Computed values

CrWO4 [P21/c] / r2SCAN+U / mean Cr spin magnetic moment including the spin polarization it induces: 3 μ_B / mean W spin magnetic moment including the spin polarization it induces: 1 μ_B
CoZnGa [Pmmm, orthorhombic] / r²SCAN (remark: With all its spins parallel, the crystal lies 36 meV per spin above this order in r2SCAN, which is far less than in the model. So its spins don't follow the model, and none of these values can be relied on) / mean Co spin magnetic moment including the spin polarization it induces: 0.79 μ_B
K2CrSnF6 [C2/m, monoclinic] / r2SCAN+U / mean Cr spin magnetic moment including the spin polarization it induces: 4 μ_B
double perovskite Sr2CeIrO6 / r²SCAN / mean Ir spin magnetic moment including the spin polarization it induces: 0.99 μ_B
Tl5Mn3Cl12 [P-62m, hexagonal] / r²SCAN / mean Mn spin magnetic moment including the spin polarization it induces: 4.67 μ_B
C30H28Cu2N6O12 [P-1, triclinic] / r2SCAN+rVV10 / mean Cu spin magnetic moment including the spin polarization it induces: 1 μ_B
Sr2FeGeO6 [Fm-3m, cubic] / r²SCAN / mean Fe spin magnetic moment including the spin polarization it induces: 3.99 μ_B
KVMo2O8 [C2/c, monoclinic] / r2SCAN+U / mean V spin magnetic moment including the spin polarization it induces: 2 μ_B